Relaxed structures from a DFT study of these cases:
- HfCl4 adsorbed on a full inhibitor layer of butanethiol (bound by BuSH + OH* → C4H9S* + H2O; 3.8 per nm²) on hydroxylated monoclinic HfO2(-111), with 2.3 terminal OH and 2.3 bridging OH per nm²
- the reaction [C4H9S]* + HfCl4 → Cl* + [C4H9S]HfCl3* at a full inhibitor layer of butanethiol (bound by BuSH + OH* → C4H9S* + H2O; 3.8 per nm²) on hydroxylated monoclinic HfO2(-111), with 2.3 terminal OH and 2.3 bridging OH per nm²
- the reaction O-H* + HfCl4 → O-HfCl3* + HCl at a full inhibitor layer of butanethiol (bound by BuSH + OH* → C4H9S* + H2O; 3.8 per nm²) on hydroxylated monoclinic HfO2(-111), with 2.3 terminal OH and 2.3 bridging OH per nm²
- HfCl4 adsorbed on a full inhibitor layer of butanethiol (bound by BuSH + OH* → C4H9S* + H2O; 3.8 per nm²), less one molecule per cell, on hydroxylated monoclinic HfO2(-111), with 2.3 terminal OH and 2.3 bridging OH per nm²
- the reaction O-H* + HfCl4 → O-HfCl3* + HCl at a full inhibitor layer of butanethiol (bound by BuSH + OH* → C4H9S* + H2O; 3.8 per nm²), less one molecule per cell, on hydroxylated monoclinic HfO2(-111), with 2.3 terminal OH and 2.3 bridging OH per nm²
- the reaction [C4H9S]* + HfCl4 → Cl* + [C4H9S]HfCl3 at a full inhibitor layer of butanethiol (bound by BuSH + OH* → C4H9S* + H2O; 3.8 per nm²), less one molecule per cell, on hydroxylated monoclinic HfO2(-111), with 2.3 terminal OH and 2.3 bridging OH per nm²

They can include metastable forms and reference structures, such as a clean host or a free molecule. Learned potentials proposed many of the starting structures, and made any amorphous part.

A slab (C16Cl4H44Hf37O74S4), relaxed in r2SCAN+rVV10 with the first 45 atoms held:
179
Lattice="11.8704 0 0 -4.9449 11.0328 0 0 0 30" pbc="T T F"
H 5.751 0.775 6.004
H 0.148 4.439 6
H 6.411 8.122 6.001
O 6.536 0.742 6.556
O 0.933 4.409 6.553
O 7.196 8.091 6.554
H 7.313 2.317 6.789
H 1.708 5.995 6.787
H -3.897 9.674 6.787
O 7.827 3.063 7.194
O 2.221 6.74 7.193
O -3.384 10.418 7.194
O 10.59 0.437 7.717
O 4.985 4.115 7.717
O -0.62 7.793 7.717
O 4.18 0.523 7.891
O -1.425 4.201 7.891
O 4.84 7.878 7.891
O 1.743 1.992 8.309
Hf 9.5 2.307 8.263
O 8.008 5.67 8.308
Hf 3.895 5.984 8.263
O 2.403 9.348 8.307
Hf -1.71 9.662 8.263
Hf 6.26 0.164 8.485
O 8.253 0.694 8.528
Hf 3.756 2.563 8.468
Hf 0.655 3.841 8.484
O 2.648 4.372 8.528
Hf -1.849 6.241 8.467
Hf 6.92 7.519 8.484
O -2.957 8.05 8.527
Hf 4.416 9.918 8.467
Hf 0.508 0.409 8.787
Hf 6.774 4.087 8.787
Hf 1.168 7.764 8.787
O 5.817 2.115 9.188
O 0.213 5.793 9.187
O 6.478 9.47 9.187
O -0.555 2.245 9.378
O 5.71 5.923 9.378
O 0.105 9.6 9.378
O 8.502 3.201 9.729
O 2.897 6.879 9.728
O -2.708 10.556 9.728
O 3.71 2.783 10.43
O -1.905 6.462 10.435
O 4.367 10.124 10.431
O 6.623 0.155 10.815
O 1.02 3.853 10.792
O 7.28 7.512 10.793
O 6.466 3.985 10.944
O 0.2 0.298 10.952
O 0.86 7.648 10.95
Hf 5.495 1.975 11.289
Hf -0.11 5.659 11.28
Hf 6.163 9.331 11.277
O -1.393 4.098 11.532
O 4.221 0.403 11.555
Hf -0.283 2.302 11.573
Hf 5.999 5.969 11.576
O 4.879 7.761 11.579
Hf 0.377 9.639 11.6
O 9.627 1.682 11.713
Hf 8.517 3.531 11.743
O 4.032 5.349 11.731
Hf 2.914 7.164 11.75
O -1.587 9.024 11.712
Hf -2.695 10.86 11.74
Hf 8.368 0.114 11.984
Hf 2.762 3.785 11.986
Hf -2.857 7.46 12.005
O 1.766 1.819 12.319
O 2.435 9.125 12.336
O 8.004 5.492 12.358
O 7.251 1.986 12.524
O -3.977 9.303 12.537
O 1.613 5.64 12.557
O 4.518 2.899 12.842
O 5.199 10.263 12.84
O -1.08 6.596 12.859
O -0.255 2.686 13.576
O 6.023 6.363 13.623
O 0.407 9.953 13.633
O -2.358 10.913 13.841
O 8.847 3.616 13.881
O 3.243 7.161 13.946
O 3.02 11.031 14.04
O 2.464 3.72 14.087
O -3.225 7.338 14.104
Hf 1.44 1.722 14.435
Hf 2.138 9.043 14.447
Hf 7.71 5.384 14.54
Hf 7.639 1.987 14.68
O 6.488 3.769 14.733
Hf -3.507 9.36 14.737
O 0.264 0.114 14.771
Hf 4.515 3.145 14.819
Hf 1.981 5.631 14.771
Hf -1.109 6.871 14.801
Hf 5.211 10.598 14.769
O 5.686 1.361 14.919
O 0.047 5.08 15.013
O 0.934 7.447 14.983
O 9.7 1.495 15.053
Hf 5.052 7.298 15.109
O 6.443 8.759 15.129
Hf -1.346 3.504 15.175
O -1.489 8.831 15.159
Hf -0.701 10.878 15.167
O 3.975 9.089 15.345
O 3.228 1.695 15.451
O 4.086 5.204 15.509
O -2.364 5.411 15.576
O 0.393 2.614 16.084
O 6.407 6.046 16.289
H 0.954 3.211 16.616
S 1.251 10.156 16.712
S 8.796 2.744 17.039
S -2.495 10.215 17.032
H 11.001 0.704 17.357
S 2.24 4.956 17.352
H 7.273 6.797 17.371
H -0.193 8.364 17.397
H 6.333 9.97 17.42
H 1.564 1.381 17.506
Cl 5.127 2.873 17.45
Hf 4.856 5.277 17.496
Cl 4.294 7.644 17.674
C 0.682 8.839 17.849
H 1.483 8.104 17.943
C 6.188 10.876 18.026
C 1.761 0.493 18.099
H 7.272 4.303 18.076
H 8.926 4.886 18.08
C 8.308 4.007 18.256
H 4.045 10.577 18.313
H 0.218 5.756 18.354
Cl 7.927 7.375 18.408
H 2.568 0.735 18.795
C 1.14 5.327 18.757
C 0.517 0.071 18.868
C 4.954 10.718 18.903
H 0.291 3.365 19.019
H -0.357 10.307 19
C 0.305 9.455 19.188
H 7.581 1.559 19.332
H 1.641 6.099 19.344
H 9.755 0.58 19.514
H -1.228 7.996 19.545
H -4.219 10.202 19.453
H 0.303 0.869 19.59
C 0.861 4.097 19.606
H 5.061 9.861 19.573
C 8.456 3.494 19.68
H 1.201 9.855 19.676
H 9.489 3.153 19.823
H 1.812 3.619 19.866
Cl 4.96 5.201 19.872
H 6.468 2.749 19.978
C 7.492 2.375 20.056
C -0.41 8.467 20.102
H 8.309 4.345 20.358
H 0.276 7.664 20.393
H -0.855 4.923 20.615
C 0.097 4.449 20.879
H -1.691 9.914 21.075
H -0.722 2.468 21.219
C -0.967 9.142 21.348
H 0.668 5.196 21.441
C 7.739 1.856 21.465
H 8.753 1.462 21.572
H 7.044 1.054 21.722
C -0.15 3.229 21.755
H -0.174 9.62 21.927
H -1.474 8.427 21.998
H 0.794 2.774 22.064
H 7.615 2.652 22.203
H -0.709 3.488 22.655

A slab (C16Cl3H43Hf37O74S4), relaxed in r2SCAN+rVV10 with the first 45 atoms held:
177
Lattice="11.8704 0 0 -4.9449 11.0328 0 0 0 30" pbc="T T F"
H 5.751 0.775 6.004
H 0.148 4.439 6
H 6.411 8.122 6.001
O 6.536 0.742 6.556
O 0.933 4.409 6.553
O 7.196 8.091 6.554
H 7.313 2.317 6.789
H 1.708 5.995 6.787
H -3.897 9.674 6.787
O 7.827 3.063 7.194
O 2.221 6.74 7.193
O -3.384 10.418 7.194
O 10.59 0.437 7.717
O 4.985 4.115 7.717
O -0.62 7.793 7.717
O 4.18 0.523 7.891
O -1.425 4.201 7.891
O 4.84 7.878 7.891
O 1.743 1.992 8.309
Hf 9.5 2.307 8.263
O 8.008 5.67 8.308
Hf 3.895 5.984 8.263
O 2.403 9.348 8.307
Hf -1.71 9.662 8.263
Hf 6.26 0.164 8.485
O 8.253 0.694 8.528
Hf 3.756 2.563 8.468
Hf 0.655 3.841 8.484
O 2.648 4.372 8.528
Hf -1.849 6.241 8.467
Hf 6.92 7.519 8.484
O -2.957 8.05 8.527
Hf 4.416 9.918 8.467
Hf 0.508 0.409 8.787
Hf 6.774 4.087 8.787
Hf 1.168 7.764 8.787
O 5.817 2.115 9.188
O 0.213 5.793 9.187
O 6.478 9.47 9.187
O -0.555 2.245 9.378
O 5.71 5.923 9.378
O 0.105 9.6 9.378
O 8.502 3.201 9.729
O 2.897 6.879 9.728
O -2.708 10.556 9.728
O 3.71 2.784 10.431
O -1.904 6.459 10.433
O 4.365 10.126 10.43
O 6.621 0.157 10.815
O 1.022 3.85 10.792
O 7.28 7.514 10.788
O 0.2 0.3 10.949
O 6.464 3.982 10.944
O 0.86 7.648 10.95
Hf 5.493 1.977 11.291
Hf -0.105 5.657 11.279
Hf 6.16 9.331 11.275
O -1.391 4.098 11.532
O 4.219 0.402 11.553
Hf -0.283 2.302 11.575
Hf 6.001 5.968 11.571
O 4.877 7.762 11.574
Hf 0.376 9.64 11.6
O 9.625 1.684 11.715
Hf 8.517 3.536 11.747
O 4.033 5.347 11.732
O -1.587 9.024 11.714
Hf -2.695 10.861 11.739
Hf 2.915 7.162 11.751
Hf 8.368 0.117 11.983
Hf 2.763 3.783 11.992
Hf -2.859 7.455 11.999
O 1.763 1.818 12.322
O 2.432 9.125 12.337
O 8.005 5.493 12.353
O 7.249 1.988 12.528
O -3.978 9.305 12.53
O 1.616 5.637 12.559
O 4.512 2.889 12.85
O 5.199 10.271 12.837
O -1.076 6.595 12.851
O -0.26 2.682 13.581
O 6.031 6.374 13.607
O 0.405 9.959 13.637
O -2.36 10.912 13.846
O 8.847 3.62 13.886
O 3.244 7.164 13.943
O 7.967 0.004 14.038
O 2.462 3.711 14.095
O -3.224 7.339 14.093
Hf 1.438 1.722 14.441
Hf 2.141 9.046 14.446
Hf 7.698 5.397 14.56
Hf 7.636 1.994 14.678
O 6.481 3.764 14.723
Hf -3.515 9.353 14.719
O 0.262 0.118 14.776
Hf 4.51 3.135 14.83
Hf 1.994 5.629 14.782
Hf -1.098 6.871 14.789
Hf 5.205 10.607 14.769
O 5.685 1.353 14.936
O 0.056 5.08 15.018
O 0.941 7.448 14.981
O 9.686 1.501 15.086
Hf 5.058 7.301 15.094
O 6.436 8.77 15.105
Hf -1.344 3.514 15.177
O -1.487 8.828 15.153
Hf -0.705 10.865 15.173
O 3.972 9.097 15.344
O 3.222 1.676 15.474
O 4.094 5.2 15.492
O -2.353 5.426 15.57
O 0.397 2.617 16.091
O 6.415 6.046 16.241
H 0.964 3.215 16.617
S 1.235 10.149 16.724
S 8.802 2.812 17.052
S -2.557 10.128 17.055
H 10.943 0.704 17.337
S 2.285 4.957 17.355
H -0.185 8.334 17.392
H 6.199 9.96 17.364
H 1.488 1.287 17.516
Cl 5.14 2.89 17.47
Hf 4.959 5.307 17.457
Cl 4.298 7.648 17.654
H 1.489 8.096 17.947
C 0.679 8.821 17.852
H 8.919 4.995 18.034
C 6.083 10.857 17.989
C 1.67 0.397 18.114
H 7.28 4.365 18.09
C 8.327 4.104 18.248
H 3.927 10.621 18.24
H 0.246 5.719 18.358
H 2.461 0.637 18.829
C 1.181 5.316 18.758
C 4.829 10.738 18.845
C -4.538 11.017 18.854
H 0.367 3.345 19.05
H -0.381 10.274 19.006
C 0.286 9.426 19.191
H 1.664 6.107 19.336
H 9.65 0.607 19.447
H 7.636 1.675 19.361
H -4.361 10.094 19.416
H -1.257 7.978 19.545
H 4.897 9.883 19.521
H 0.203 0.765 19.598
C 0.936 4.089 19.622
C 8.514 3.614 19.678
H 1.176 9.829 19.688
H 9.552 3.282 19.801
Cl 5.245 5.336 19.833
H 1.898 3.626 19.868
H 6.538 2.864 20.031
C 7.564 2.493 20.084
C -0.424 8.428 20.099
H 8.373 4.469 20.352
H 0.256 7.611 20.361
H -0.76 4.923 20.659
C 0.19 4.436 20.907
H -1.669 9.872 21.125
H -0.654 2.465 21.23
C -0.951 9.085 21.368
C 7.85 1.979 21.488
H 0.774 5.171 21.47
H 8.864 1.578 21.567
H 7.157 1.183 21.768
C -0.064 3.209 21.771
H -0.14 9.542 21.94
H -1.453 8.363 22.014
H 0.877 2.736 22.061
H 7.753 2.779 22.226
H -0.608 3.463 22.681

A slab (C16H44Hf36O74S4), relaxed in r2SCAN+rVV10 with the first 45 atoms held:
174
Lattice="11.8704 0 0 -4.9449 11.0328 0 0 0 30" pbc="T T F"
H 5.751 0.775 6.004
H 0.148 4.439 6
H 6.411 8.122 6.001
O 6.536 0.742 6.556
O 0.933 4.409 6.553
O 7.196 8.091 6.554
H 7.313 2.317 6.789
H 1.708 5.995 6.787
H -3.897 9.674 6.787
O 7.827 3.063 7.194
O 2.221 6.74 7.193
O -3.384 10.418 7.194
O 10.59 0.437 7.717
O 4.985 4.115 7.717
O -0.62 7.793 7.717
O 4.18 0.523 7.891
O -1.425 4.201 7.891
O 4.84 7.878 7.891
O 1.743 1.992 8.309
Hf 9.5 2.307 8.263
O 8.008 5.67 8.308
Hf 3.895 5.984 8.263
O 2.403 9.348 8.307
Hf -1.71 9.662 8.263
Hf 6.26 0.164 8.485
O 8.253 0.694 8.528
Hf 3.756 2.563 8.468
Hf 0.655 3.841 8.484
O 2.648 4.372 8.528
Hf -1.849 6.241 8.467
Hf 6.92 7.519 8.484
O -2.957 8.05 8.527
Hf 4.416 9.918 8.467
Hf 0.508 0.409 8.787
Hf 6.774 4.087 8.787
Hf 1.168 7.764 8.787
O 5.817 2.115 9.188
O 0.213 5.793 9.187
O 6.478 9.47 9.187
O -0.555 2.245 9.378
O 5.71 5.923 9.378
O 0.105 9.6 9.378
O 8.502 3.201 9.729
O 2.897 6.879 9.728
O -2.708 10.556 9.728
O 3.713 2.78 10.434
O -1.901 6.463 10.426
O 4.365 10.138 10.44
O 6.627 0.16 10.823
O 1.015 3.836 10.784
O 7.281 7.523 10.786
O 6.465 3.969 10.945
O 0.862 7.666 10.947
O 0.197 0.299 10.951
Hf 5.499 1.979 11.296
Hf -0.105 5.654 11.277
Hf 6.152 9.333 11.285
O -1.391 4.09 11.544
Hf 5.995 5.965 11.539
O 4.876 7.76 11.55
O 4.224 0.413 11.568
Hf -0.279 2.293 11.578
Hf 0.384 9.653 11.62
O 9.625 1.663 11.716
Hf 8.524 3.501 11.742
O 4.034 5.35 11.714
Hf 2.904 7.174 11.747
O -1.58 9.045 11.723
Hf -2.694 10.876 11.74
Hf 8.367 0.097 12.019
Hf 2.753 3.796 11.982
Hf -2.845 7.474 11.978
O 1.764 1.82 12.323
O 8.027 5.479 12.315
O 2.417 9.142 12.359
O 1.624 5.639 12.505
O -3.971 9.325 12.526
O 7.243 1.96 12.56
O -1.07 6.628 12.824
O 4.53 2.921 12.865
O 5.177 10.222 12.882
O -0.265 2.64 13.586
O 6.03 6.348 13.564
O 0.421 10.013 13.675
O 8.858 3.583 13.875
O 3.226 7.201 13.899
O -2.358 10.952 13.872
O 2.431 3.7 14.071
O -3.211 7.342 14.06
O 3.05 10.991 14.113
Hf 1.448 1.729 14.459
Hf 7.772 5.379 14.459
Hf 2.157 9.038 14.491
Hf 7.645 1.984 14.733
Hf -3.537 9.356 14.703
O 0.241 0.113 14.792
Hf 4.507 3.239 14.813
O 6.502 3.808 14.807
Hf 2.005 5.629 14.787
Hf -1.089 6.874 14.772
Hf 5.19 10.528 14.833
O 0.029 5.062 14.864
O 0.926 7.463 14.974
O 5.685 1.429 15.061
O 9.712 1.464 15.123
Hf 5.023 7.139 15.068
O 6.419 8.732 15.09
Hf -1.324 3.497 15.163
O -1.497 8.844 15.161
Hf -0.708 10.899 15.199
O 4.078 5.249 15.375
O 3.247 1.748 15.531
O -2.35 5.416 15.548
O 3.968 8.947 15.535
O 0.412 2.656 16.104
O 6.662 6.245 16.134
H 0.979 3.301 16.587
H 7.184 6.84 16.683
S 1.264 10.25 16.747
S 8.688 2.77 17.033
S -2.637 10.105 17.056
H 6.206 9.816 17.208
S 1.922 5.244 17.312
H -0.134 6.492 17.274
H 10.669 0.496 17.399
H 1.196 1.179 17.474
H -0.457 4.783 17.562
H 8.255 4.987 17.825
C 0.211 5.61 17.831
H -0.022 8.515 17.767
H 6.799 3.996 17.9
H 1.717 8.178 17.872
C 5.945 10.594 17.938
C 0.953 8.95 17.992
C 1.467 0.324 18.089
C 7.873 4.004 18.104
H 3.851 10.031 18.081
C 4.719 10.16 18.73
H 2.223 0.651 18.806
C -4.706 10.837 18.824
H 4.702 0.235 19.031
H -1.406 7.438 19.119
H 4.9 9.213 19.247
H -2.07 5.828 19.278
C 0.078 5.893 19.319
H 7.764 1.598 19.355
C 0.965 9.53 19.402
H 7.412 9.917 19.367
H -1.15 9.854 19.519
H 4.465 10.909 19.484
H -0.034 0.55 19.582
C 8.17 3.695 19.567
H 0.874 6.574 19.632
H 1.895 10.086 19.563
H 9.258 3.645 19.699
C -1.285 6.49 19.656
C -0.232 10.416 19.72
H 0.235 4.963 19.877
C 7.551 2.397 20.073
H 6.461 2.501 20.102
H 0.982 8.691 20.109
H 7.823 4.534 20.184
C -1.479 6.717 21.148
C -0.231 10.909 21.159
H 3.837 0.49 21.373
H 5.599 0.481 21.368
H 9.174 1.912 21.419
C 8.086 2.017 21.447
H -2.452 7.163 21.362
H -0.712 7.386 21.546
H -1.414 5.776 21.7
H 7.675 1.07 21.799
H -0.232 10.072 21.862
H 7.849 2.781 22.191

A slab (C16Cl4H44Hf37O74S4), relaxed in r2SCAN+rVV10 with the first 45 atoms held:
179
Lattice="11.8704 0 0 -4.9449 11.0328 0 0 0 30" pbc="T T F"
H 5.751 0.775 6.004
H 0.148 4.439 6
H 6.411 8.122 6.001
O 6.536 0.742 6.556
O 0.933 4.409 6.553
O 7.196 8.091 6.554
H 7.313 2.317 6.789
H 1.708 5.995 6.787
H -3.897 9.674 6.787
O 7.827 3.063 7.194
O 2.221 6.74 7.193
O -3.384 10.418 7.194
O 10.59 0.437 7.717
O 4.985 4.115 7.717
O -0.62 7.793 7.717
O 4.18 0.523 7.891
O -1.425 4.201 7.891
O 4.84 7.878 7.891
O 1.743 1.992 8.309
Hf 9.5 2.307 8.263
O 8.008 5.67 8.308
Hf 3.895 5.984 8.263
O 2.403 9.348 8.307
Hf -1.71 9.662 8.263
Hf 6.26 0.164 8.485
O 8.253 0.694 8.528
Hf 3.756 2.563 8.468
Hf 0.655 3.841 8.484
O 2.648 4.372 8.528
Hf -1.849 6.241 8.467
Hf 6.92 7.519 8.484
O -2.957 8.05 8.527
Hf 4.416 9.918 8.467
Hf 0.508 0.409 8.787
Hf 6.774 4.087 8.787
Hf 1.168 7.764 8.787
O 5.817 2.115 9.188
O 0.213 5.793 9.187
O 6.478 9.47 9.187
O -0.555 2.245 9.378
O 5.71 5.923 9.378
O 0.105 9.6 9.378
O 8.502 3.201 9.729
O 2.897 6.879 9.728
O -2.708 10.556 9.728
O 3.715 2.787 10.44
O -1.905 6.456 10.426
O 4.358 10.116 10.431
O 6.622 0.156 10.824
O 1.027 3.846 10.793
O 7.27 7.514 10.788
O 0.203 0.301 10.95
O 6.462 3.98 10.945
O 0.861 7.65 10.949
Hf 5.489 1.985 11.309
Hf -0.105 5.652 11.276
Hf 6.156 9.329 11.272
O -1.393 4.096 11.534
O 4.222 0.407 11.561
Hf -0.277 2.3 11.564
Hf 5.99 5.965 11.583
O 4.879 7.757 11.598
Hf 0.38 9.643 11.603
O 9.623 1.679 11.698
Hf 8.517 3.522 11.735
O 4.027 5.343 11.709
O -1.584 9.032 11.704
Hf -2.692 10.864 11.738
Hf 2.913 7.155 11.752
Hf 8.366 0.116 11.992
Hf 2.775 3.779 12.006
Hf -2.853 7.467 11.976
O 1.783 1.82 12.322
O 8 5.496 12.331
O 2.427 9.112 12.352
O 7.248 1.984 12.537
O 1.616 5.631 12.547
O -3.977 9.309 12.523
O -1.08 6.614 12.828
O 5.192 10.266 12.828
O 4.539 2.912 12.895
O -0.235 2.67 13.557
O 0.401 9.974 13.643
O 5.962 6.278 13.65
O -2.359 10.91 13.848
O 8.842 3.612 13.864
O 3.243 7.12 13.958
O 3.001 11.015 14.05
O 2.501 3.737 14.12
O -3.222 7.332 14.062
Hf 1.45 1.707 14.434
Hf 7.744 5.38 14.492
Hf 2.132 9.037 14.452
Hf 7.636 1.98 14.695
Hf -3.528 9.342 14.714
O 0.266 0.104 14.766
O 6.503 3.775 14.822
Hf 1.956 5.63 14.77
Hf -1.117 6.866 14.771
Hf 5.209 10.574 14.757
Hf 4.528 3.179 14.907
O 0.017 5.062 14.885
O 5.68 1.379 15.003
O 9.713 1.484 14.97
O 0.913 7.448 14.973
Hf -1.342 3.484 15.135
O -1.503 8.823 15.149
O 6.414 8.753 15.084
Hf 5.029 7.247 15.167
Hf -0.712 10.87 15.181
O 3.972 9.063 15.337
O 3.224 1.689 15.48
O -2.354 5.404 15.573
O 4.031 5.233 15.775
O 0.372 2.577 16.061
O 6.657 6.225 16.141
H 0.93 3.174 16.599
S 1.226 10.14 16.726
S 8.859 2.635 17.002
H 6.989 6.394 17.035
S -2.565 10.12 17.052
H 10.936 0.606 17.298
S 1.804 4.987 17.287
H 6.207 9.865 17.364
H 1.44 1.261 17.52
Cl 4.969 2.952 17.598
Cl 4.06 7.637 17.641
H 1.408 7.96 17.734
H -0.28 8.531 17.687
H -0.504 5.301 17.787
C 0.754 8.816 17.901
H 7.276 4.114 17.979
Hf 4.233 5.224 17.999
C 6.073 10.772 17.969
C 1.641 0.374 18.116
H 8.913 4.722 18.148
C 8.287 3.831 18.237
H 3.917 10.533 18.184
C 0.374 5.099 18.41
H 2.426 0.627 18.833
H -0.486 3.146 18.786
C 4.806 10.661 18.805
C -4.562 10.966 18.848
H 0.549 5.975 19.031
H 7.269 1.447 19.184
Cl 6.215 5.954 19.211
C 0.198 3.848 19.276
C 0.891 9.353 19.318
H 9.609 0.541 19.388
H 1.159 3.338 19.374
H -4.368 10.048 19.415
H 0.212 10.205 19.443
H 1.905 9.744 19.459
H 4.865 9.817 19.496
H 0.154 0.71 19.587
C 8.349 3.256 19.648
H 9.341 2.822 19.808
C 7.287 2.213 19.969
H 6.305 2.693 19.957
Cl 3.262 4.901 20.145
H -0.393 7.872 20.213
H 1.324 7.478 20.273
H 8.253 4.086 20.358
C 0.604 8.298 20.379
H -1.288 4.676 20.607
C -0.301 4.209 20.673
H 0.374 4.962 21.091
H 10.874 2.218 21.213
C 7.512 1.566 21.329
H 8.466 1.034 21.365
H 6.724 0.849 21.563
C -0.343 3.003 21.6
H 0.656 2.576 21.717
C 0.694 8.861 21.791
H -0.023 9.672 21.937
H 1.692 9.26 21.985
H 7.523 2.319 22.121
H 0.49 8.094 22.54
H -0.71 3.276 22.591

A slab (C12ClH35Hf36O74S3), relaxed in r2SCAN+rVV10 with the first 45 atoms held:
161
Lattice="11.8704 0 0 -4.9449 11.0328 0 0 0 30" pbc="T T F"
H 5.751 0.775 6.004
H 0.148 4.439 6
H 6.411 8.122 6.001
O 6.536 0.742 6.556
O 0.933 4.409 6.553
O 7.196 8.091 6.554
H 7.313 2.317 6.789
H 1.708 5.995 6.787
H -3.897 9.674 6.787
O 7.827 3.063 7.194
O 2.221 6.74 7.193
O -3.384 10.418 7.194
O 10.59 0.437 7.717
O 4.985 4.115 7.717
O -0.62 7.793 7.717
O 4.18 0.523 7.891
O -1.425 4.201 7.891
O 4.84 7.878 7.891
O 1.743 1.992 8.309
Hf 9.5 2.307 8.263
O 8.008 5.67 8.308
Hf 3.895 5.984 8.263
O 2.403 9.348 8.307
Hf -1.71 9.662 8.263
Hf 6.26 0.164 8.485
O 8.253 0.694 8.528
Hf 3.756 2.563 8.468
Hf 0.655 3.841 8.484
O 2.648 4.372 8.528
Hf -1.849 6.241 8.467
Hf 6.92 7.519 8.484
O -2.957 8.05 8.527
Hf 4.416 9.918 8.467
Hf 0.508 0.409 8.787
Hf 6.774 4.087 8.787
Hf 1.168 7.764 8.787
O 5.817 2.115 9.188
O 0.213 5.793 9.187
O 6.478 9.47 9.187
O -0.555 2.245 9.378
O 5.71 5.923 9.378
O 0.105 9.6 9.378
O 8.502 3.201 9.729
O 2.897 6.879 9.728
O -2.708 10.556 9.728
O 3.711 2.76 10.428
O -1.891 6.469 10.432
O 4.363 10.133 10.433
O 6.625 0.163 10.809
O 1.015 3.851 10.79
O 7.282 7.523 10.807
O 0.189 0.296 10.944
O 6.458 3.974 10.953
O 0.865 7.658 10.953
Hf 5.51 1.972 11.289
Hf -0.118 5.659 11.267
Hf 6.161 9.342 11.284
O -1.396 4.093 11.526
O 4.882 7.764 11.549
O 4.222 0.408 11.561
Hf -0.288 2.297 11.578
Hf 5.989 5.972 11.608
Hf 0.382 9.654 11.616
O 9.627 1.677 11.719
Hf 8.512 3.512 11.743
O 4.016 5.348 11.724
Hf 2.933 7.203 11.737
O -1.573 9.028 11.733
Hf -2.692 10.861 11.743
Hf 2.766 3.764 11.947
Hf 8.366 0.112 12.003
Hf -2.849 7.467 11.995
O 1.744 1.798 12.307
O 8.027 5.488 12.312
O 2.42 9.158 12.337
O 7.235 1.968 12.543
O 1.628 5.649 12.529
O -3.967 9.325 12.531
O 4.522 2.897 12.857
O -1.048 6.572 12.866
O 5.178 10.253 12.855
O -0.255 2.71 13.592
O 5.988 6.294 13.637
O 0.417 10.02 13.662
O 8.845 3.582 13.874
O 3.268 7.235 13.894
O -2.355 10.943 13.876
O 2.39 3.658 14.009
O -3.2 7.342 14.055
O 3.042 11.029 14.083
Hf 1.453 1.716 14.445
Hf 7.752 5.387 14.462
Hf 2.165 9.061 14.468
Hf 2.028 5.636 14.575
Hf 7.631 1.99 14.736
Hf -3.553 9.339 14.723
O 0.247 0.115 14.763
Hf 4.489 3.232 14.802
O 6.478 3.786 14.813
Hf -1.059 6.877 14.806
Hf 5.189 10.558 14.806
O 0.965 7.451 14.932
O 5.677 1.408 15.102
O 9.713 1.496 15.134
O 6.389 8.759 15.063
Hf -1.338 3.497 15.177
O 0.151 5.078 15.179
O -1.492 8.826 15.164
Hf -0.709 10.891 15.205
Hf 4.997 7.205 15.268
O 3.891 5.174 15.374
O 3.226 1.758 15.538
O -2.304 5.39 15.512
O 3.951 9.05 15.473
O 0.369 2.569 16.125
O 6.783 6.287 16.06
H 0.869 3.146 16.71
S 1.199 10.103 16.747
S 8.615 2.773 17.036
H 6.837 6.168 17.01
S -2.616 10.093 17.063
H 10.796 0.551 17.305
H 6.095 9.806 17.295
H -0.128 8.202 17.382
H 1.298 1.187 17.538
H 6.701 4.154 17.507
Cl 4.436 7.082 17.684
H 1.611 7.943 17.706
C 0.785 8.654 17.781
C 5.943 10.686 17.935
C 7.634 3.945 18.04
C 1.514 0.302 18.129
H 8.209 4.872 18.12
H 3.8 10.347 18.102
H 6.816 1.388 18.738
C 4.667 10.504 18.747
C -4.698 10.857 18.828
H 2.27 0.566 18.872
H 5.446 2.47 18.903
C 0.574 9.089 19.22
H -0.235 9.829 19.252
H 9.42 0.357 19.358
C 6.39 2.168 19.377
C 7.328 3.369 19.416
H 4.749 9.634 19.402
H 7.366 9.921 19.363
H 0.005 0.573 19.593
H 1.479 9.59 19.582
H -0.665 7.413 19.75
H 8.266 3.088 19.908
H 6.877 4.162 20.025
H 1.045 7.178 20.083
C 0.235 7.914 20.129
H 5.421 0.765 20.728
C 6.115 1.606 20.765
H 7.039 1.25 21.227
H 5.687 2.367 21.423
C 0.013 8.352 21.57
H -0.815 9.063 21.638
H 0.903 8.844 21.968
H -0.22 7.506 22.218
